Calculated properties

Task: estimate the r2SCAN+U and HSE06 result for monoclinic TiVO4 in Cm, monoclinic (remark: signs depend on the cell's orientation).
Answer: piezoelectric constant d31 1.6 pC/N, piezoelectric constant d32 -2.3 pC/N, piezoelectric constant d33 -3.9 pC/N and piezoelectric constant d35 1.0 pC/N

Q: What does r2SCAN and HSE06 give for orthorhombic LiO3 in Imm2, orthorhombic (remark: signs depend on the cell's orientation)?
A: The piezoelectric constant d15 is 5.5 pC/N, the piezoelectric constant d24 is -15.9 pC/N, the piezoelectric constant d31 is 2.5 pC/N, the piezoelectric constant d32 is 1.0 pC/N and the piezoelectric constant d33 is -2.5 pC/N.

Task: estimate the DFT-r2SCAN result for LiNbO3-type MgSnO3 (remark: signs depend on the cell's orientation).
Answer: piezoelectric constant d15 0.7 pC/N, piezoelectric constant d22 0.5 pC/N, piezoelectric constant d31 -0.5 pC/N and piezoelectric constant d33 -1.1 pC/N

Task: estimate the r2SCAN and HSE06 result for orthorhombic Gd3ScO6 in Cmc2_1, orthorhombic (remark: signs depend on the cell's orientation).
Answer: piezoelectric constant d15 1.2 pC/N, piezoelectric constant d24 8.8 pC/N, piezoelectric constant d31 -2.1 pC/N, piezoelectric constant d32 2.3 pC/N and piezoelectric constant d33 0.3 pC/N

Task: estimate the r2SCAN+rVV10 and r2SCAN result for Ag2Al2Te3S in C2 (remark: signs depend on the cell's orientation).
Answer: piezoelectric constant d14 -2.9 pC/N, piezoelectric constant d16 -3.9 pC/N, piezoelectric constant d21 -3.6 pC/N, piezoelectric constant d22 -1.5 pC/N, piezoelectric constant d23 6.7 pC/N and piezoelectric constant d25 2.4 pC/N

Q: What does DFT-r2SCAN give for triclinic AsP2O7 in P1, triclinic (remark: signs depend on the cell's orientation)?
A: The piezoelectric constant d31 is 0.9 pC/N, the piezoelectric constant d32 is 1.7 pC/N, the piezoelectric constant d33 is 4.3 pC/N, the piezoelectric constant d34 is 5.1 pC/N, the piezoelectric constant d35 is 5.5 pC/N and the piezoelectric constant d36 is -2.6 pC/N.

Q: What does PBEsol+U give for triclinic MnFeTi2O6 in P1, triclinic (remark: signs depend on the cell's orientation)?
A: The piezoelectric constant d21 is 0.0 pC/N, the piezoelectric constant d22 is -0.5 pC/N, the piezoelectric constant d23 is 0.4 pC/N, the piezoelectric constant d24 is -2.6 pC/N, the piezoelectric constant d25 is -2.6 pC/N and the piezoelectric constant d26 is -2.7 pC/N.

Q: What does r2SCAN and HSE06 give for orthorhombic SrCuF4 in Cmc2_1, orthorhombic (remark: signs depend on the cell's orientation)?
A: The piezoelectric constant d15 is -1.3 pC/N, the piezoelectric constant d24 is 21.2 pC/N, the piezoelectric constant d31 is 1.8 pC/N, the piezoelectric constant d32 is 2.4 pC/N and the piezoelectric constant d33 is -5.2 pC/N.

Q: What does DFT-r2SCAN give for monoclinic LaYO2(O2) in Cm, monoclinic (remark: signs depend on the cell's orientation)?
A: The piezoelectric constant d11 is -4.0 pC/N, the piezoelectric constant d12 is 3.2 pC/N, the piezoelectric constant d13 is -0.1 pC/N, the piezoelectric constant d15 is -2.5 pC/N, the piezoelectric constant d24 is -1.6 pC/N and the piezoelectric constant d26 is -0.6 pC/N.

Task: estimate the DFT-r2SCAN result for triclinic ZnInGaSe2S2 in P1, triclinic (remark: signs depend on the cell's orientation).
Answer: piezoelectric constant d21 -0.3 pC/N, piezoelectric constant d22 0.4 pC/N, piezoelectric constant d23 0.2 pC/N, piezoelectric constant d24 2.1 pC/N, piezoelectric constant d25 4.2 pC/N and piezoelectric constant d26 -0.2 pC/N

Q: What does DFT-r2SCAN give for trigonal ordered Mg0.5Zn0.5Se0.5S0.5 in P3m1, trigonal (remark: signs depend on the cell's orientation)?
A: The piezoelectric constant d15 is 7.0 pC/N, the piezoelectric constant d22 is 1.9 pC/N, the piezoelectric constant d31 is 2.8 pC/N and the piezoelectric constant d33 is -5.6 pC/N.

Q: What does DFT-r2SCAN give for orthorhombic Cu3TaSe2S2 in Cmm2, orthorhombic (remark: signs depend on the cell's orientation)?
A: The piezoelectric constant d15 is 4.5 pC/N, the piezoelectric constant d24 is -6.4 pC/N, the piezoelectric constant d31 is 2.0 pC/N, the piezoelectric constant d32 is -2.8 pC/N and the piezoelectric constant d33 is 0.1 pC/N.

Q: What does DFT-r2SCAN give for monoclinic BaBi2Ga2O7 in C2, monoclinic (remark: signs depend on the cell's orientation)?
A: The piezoelectric constant d34 is 8.0 pC/N and the piezoelectric constant d36 is 3.1 pC/N.

Q: What does DFT-r2SCAN give for rhombohedral NaSr3Be3(BO3)3F4 in R3m, rhombohedral (remark: signs depend on the cell's orientation)?
A: The piezoelectric constant d15 is 3.0 pC/N, the piezoelectric constant d22 is 11.3 pC/N, the piezoelectric constant d31 is 0.6 pC/N and the piezoelectric constant d33 is -0.5 pC/N.

Task: estimate the r2SCAN+rVV10 and r2SCAN result for trigonal Mg3BiSb in P3m1, trigonal (remark: signs depend on the cell's orientation).
Answer: piezoelectric constant d15 -7.0 pC/N, piezoelectric constant d22 3.7 pC/N, piezoelectric constant d31 -0.3 pC/N and piezoelectric constant d33 -0.2 pC/N

Task: estimate the DFT-r2SCAN result for orthorhombic BaSrSiO4 in P2_12_12_1, orthorhombic (remark: signs depend on the cell's orientation).
Answer: piezoelectric constant d14 -2.8 pC/N, piezoelectric constant d25 -0.9 pC/N and piezoelectric constant d36 -0.8 pC/N

Q: What does r2SCAN+rVV10 and r2SCAN give for orthorhombic Sr2CaP4 in Fdd2, orthorhombic (remark: signs depend on the cell's orientation)?
A: The piezoelectric constant d15 is 4.1 pC/N, the piezoelectric constant d24 is 2.2 pC/N, the piezoelectric constant d31 is 0.9 pC/N, the piezoelectric constant d32 is 1.5 pC/N and the piezoelectric constant d33 is -1.3 pC/N.

Q: What does r2SCAN+U and HSE06 give for monoclinic ZnFeO(PO4) in Cc, monoclinic (remark: signs depend on the cell's orientation)?
A: The piezoelectric constant d31 is -1.2 pC/N, the piezoelectric constant d32 is 4.8 pC/N, the piezoelectric constant d33 is -13.4 pC/N and the piezoelectric constant d35 is 15.2 pC/N.

Q: What does DFT-r2SCAN give for monoclinic BaSrMgSi2O7 in P2_1, monoclinic (remark: signs depend on the cell's orientation)?
A: The piezoelectric constant d14 is -2.8 pC/N, the piezoelectric constant d16 is -1.5 pC/N, the piezoelectric constant d21 is -1.2 pC/N, the piezoelectric constant d22 is -1.1 pC/N, the piezoelectric constant d23 is 0.9 pC/N and the piezoelectric constant d25 is 1.1 pC/N.

Q: What does DFT-r2SCAN give for CuInAl4S8 in R3m (remark: signs depend on the cell's orientation)?
A: The piezoelectric constant d15 is -0.6 pC/N, the piezoelectric constant d22 is 0.5 pC/N, the piezoelectric constant d31 is -0.1 pC/N and the piezoelectric constant d33 is 0.7 pC/N.

Task: estimate the r2SCAN+rVV10 and r2SCAN result for cubic Ag3VTe4 in P-43m, cubic (remark: signs depend on the cell's orientation).
Answer: piezoelectric constant d14 -28.7 pC/N

Task: estimate the DFT-r2SCAN result for monoclinic ordered In0.125Al0.875N in Cm, monoclinic (remark: signs depend on the cell's orientation).
Answer: piezoelectric constant d11 4.9 pC/N, piezoelectric constant d12 -2.2 pC/N, piezoelectric constant d13 -2.2 pC/N, piezoelectric constant d15 0.1 pC/N, piezoelectric constant d24 1.3 pC/N and piezoelectric constant d26 -3.2 pC/N

Task: estimate the r2SCAN+rVV10 and r2SCAN result for hexagonal La3CuGeSe7 in P6_3, hexagonal (remark: signs depend on the cell's orientation).
Answer: piezoelectric constant d14 0.9 pC/N, piezoelectric constant d15 6.8 pC/N, piezoelectric constant d31 7.5 pC/N and piezoelectric constant d33 -13.9 pC/N

Task: estimate the r2SCAN and HSE06 result for cubic Gd3Bi5O12 in I-43m, cubic (remark: signs depend on the cell's orientation).
Answer: piezoelectric constant d14 5.7 pC/N

Q: What does DFT-r2SCAN give for Ag2CdGeS4 in Pmn21 (remark: signs depend on the cell's orientation)?
A: The piezoelectric constant d15 is -12.0 pC/N, the piezoelectric constant d24 is -16.6 pC/N, the piezoelectric constant d31 is -2.4 pC/N, the piezoelectric constant d32 is -7.2 pC/N and the piezoelectric constant d33 is 9.0 pC/N.

Task: estimate the r2SCAN+rVV10 and r2SCAN result for monoclinic GeAsP in P2_1, monoclinic (remark: signs depend on the cell's orientation).
Answer: piezoelectric constant d34 -1.1 pC/N and piezoelectric constant d36 0.6 pC/N

Q: What does r2SCAN+rVV10 and r2SCAN give for monoclinic HgCd2Te3 in Cc, monoclinic (remark: signs depend on the cell's orientation)?
A: The piezoelectric constant d31 is 1.3 pC/N, the piezoelectric constant d32 is 1.4 pC/N, the piezoelectric constant d33 is -2.7 pC/N and the piezoelectric constant d35 is 0.1 pC/N.

Task: estimate the DFT-r2SCAN result for rhombohedral Cu3VSeS3 in R3m, rhombohedral (remark: signs depend on the cell's orientation).
Answer: piezoelectric constant d15 -2.7 pC/N, piezoelectric constant d22 -2.3 pC/N, piezoelectric constant d31 -1.3 pC/N and piezoelectric constant d33 2.3 pC/N

Q: What does DFT-r2SCAN give for orthorhombic Sr2BiVO6 in Cmc2_1, orthorhombic (remark: signs depend on the cell's orientation)?
A: The piezoelectric constant d15 is -1.9 pC/N, the piezoelectric constant d24 is -6.1 pC/N, the piezoelectric constant d31 is 0.1 pC/N, the piezoelectric constant d32 is 4.5 pC/N and the piezoelectric constant d33 is 0.1 pC/N.

Q: What does DFT-r2SCAN give for hexagonal BaPtO3 in P6_3mc, hexagonal (remark: signs depend on the cell's orientation)?
A: The piezoelectric constant d15 is 31.6 pC/N, the piezoelectric constant d31 is 5.4 pC/N and the piezoelectric constant d33 is 4.4 pC/N.

Q: What does r2SCAN+U and HSE06 give for rhombohedral Sc2VMoO6 in R3, rhombohedral (remark: signs depend on the cell's orientation)?
A: The piezoelectric constant d11 is -1.6 pC/N, the piezoelectric constant d14 is -2.8 pC/N, the piezoelectric constant d15 is -11.5 pC/N, the piezoelectric constant d22 is -3.3 pC/N, the piezoelectric constant d31 is -1.1 pC/N and the piezoelectric constant d33 is 2.7 pC/N.

Q: What does DFT-r2SCAN give for cubic ordered GaAs0.25P0.75 in P-43m, cubic (remark: signs depend on the cell's orientation)?
A: The piezoelectric constant d14 is 2.4 pC/N.